{"formula": "cubic yttria", "sg": "#206", "case": "interstitial Au (Auᵢ)", "xc": "r2SCAN meta-GGA", "remark": "the guest may have taken a host atom's site; this charge state isn't settled", "Bader charge of the Au atom (defect charge -2) [e]": -0.74}
{"formula": "sapphire (aluminum oxide)", "case": "interstitial Au (Auᵢ)", "xc": "r2SCAN meta-GGA", "remark": "this charge state isn't settled", "Bader charge of the Au atom (defect charge -3) [e]": -2.14}
{"formula": "zirconium dioxide", "sg": "#29", "case": "interstitial Au (Auᵢ)", "xc": "r2SCAN meta-GGA", "remark": "the guest may have taken a host atom's site", "Bader charge of the Au atom (defect charge -1) [e]": -0.50}
{"formula": "wurtzite gallium(III) nitride", "case": "interstitial Au (Auᵢ)", "xc": "r2SCAN meta-GGA", "Bader charge of the Au atom (defect charge +1) [e]": 0.09, "Bader charge of the Au atom (defect charge 0) [e]": 0.04}
{"formula": "bixbyite In2O3", "sg": "Ia-3", "case": "interstitial Au", "xc": "r2SCAN meta-GGA", "remark": "this charge state isn't settled", "Bader charge of the Au atom (defect charge +3) [e]": 0.88}